| Formula | Space group | Case | Functional | Surface energy [J/m2] |
|---|---|---|---|---|
| ZrZn3Al4 | P4/mmm | (001) surface | r2SCAN meta-GGA | 1.0 |
| Hg<sub>2</sub>Zn<sub>2</sub>Se<sub>3</sub>S (110) surface | C2, no. 5 | - | r2SCAN meta-GGA | 0.3 |